First-principles data

r2SCAN run on antiferrodistortive strontium titanate, +1% uniaxial strain along [100] finished: lowest optical phonon at the zone centre (negative if imaginary) = -122.0 cm⁻¹, mean electronic relative permittivity = 5.654, long-wavelength refractive index (mean over directions) = 2.378 [observed: unstrained SrTiO3 (Pm-3m): electronic permittivity = 6.1 (from refractive index squared), refractive index = 2.41 (visible light)]
HSE12s run on AuNiRhTa (I-4m2) finished: lowest optical phonon at the zone centre (negative if imaginary) = 91.07 cm⁻¹